DFT results

Calculations on VTe2 (P-3m1) with HSE (remark: doubtful: it includes the strain energy of another functional's geometry) yield a ΔH_f of -0.55 eV/atom.